Calculations on the Si self-interstitial in pentatitanium trisilicide (No. 193) with RPBE + dilute-defect thermodynamics (remark: not checked against measurements) yield an E_f,eff (low T, stoichiometric composition) of 1.47 eV.

With PBE0-D3(BJ)//ωB97X-D3(BJ), we obtain for the gas-phase ion-pair dissociation e⁻ + SiCl3(OSiH3) → SiCl2(OSiH3)⁺ + Cl⁻ + e⁻ (remark: not checked against measurements) a thermochemical reaction threshold ΔE(0 K) of 8.55 eV.

Calculations on the asymmetric 41.0° grain boundary (1 -11 7)/(3 -3 1) (Σ57) in fcc Rh with LAK + Landauer transport (remark: the same calculation in r2SCAN missed its lab check) yield an area-normalized resistance of 0.416 fΩ m², a R̄ (incident from (1 -11 7) grain) of 49.8 %, a R̄ (incident from (3 -3 1) grain) of 48.9 % and a specific Landauer conductance (per unit area) of 1.186 ×10¹⁵ S/m².

With r²SCAN, we obtain for the SSSF (1,3) on (0001) in silicon carbide (No. 186) (4H polytype, Zhdanov notation read towards the Si face) a planar fault energy of 15.2 mJ/m².